* Al(C2H5)Cl2 adsorbed on Al/Rh-terminated RhAl(110): rev-vdW-DF2 shortest Al-Rh distance (adsorbate Al, surface Rh) 2.43 angstrom, minimum Al-Al bond length between adsorbate and surface 2.96 angstrom, shortest Cl-Rh distance (adsorbate Cl, surface Rh) 2.58 angstrom, shortest Cl-Al distance (adsorbate Cl, surface Al) 2.46 angstrom, Al–C bond length in the adsorbate 1.97 angstrom, r(C–C) within the adsorbate 1.53 angstrom
* AlMeCl2 adsorbed on bare Rh(111), 1.01 intact molecules per nm²: vdW-DF2 shortest adsorbate–surface Al–Rh distance 2.50 angstrom